Calculated properties

At the r2SCAN level, SnAl<sub>12</sub>Ba<sub>5</sub>O<sub>24</sub> (space group P3) shows a density of 4.01 g/cm³, an energy above competing phases of 30 meV/atom and a cohesive energy of 6.18 eV/atom.
According to r2SCAN, the (100) surface of Co2Cr3O12 (space group P213) (on: cation) has an adsorption energy of CO on a metal or metalloid ion of -1.13 eV, an adsorption energy of H2O on a metal or metalloid ion of -1.39 eV and an adsorption energy of CO on a metal or metalloid ion less that of H2O of 0.26 eV.
According to r2SCAN, Al<sub>2</sub>GaP<sub>3</sub> (space group Cmc2<sub>1</sub>) has a density of 2.93 g/cm³, an energy above competing phases of 10 meV/atom and a cohesive energy of 4.03 eV/atom.
According to r²SCAN+rVV10, K2Ba5Mg4Mn8As12 (space group P-3m1) has a largest atomic moment of 4.10 μB, a magnetisation of 0.00 T, a size of the spin polarisation at Fermi level of 0.00 % and a lead of parallel spins over the best other order of -259 meV per magnetic atom.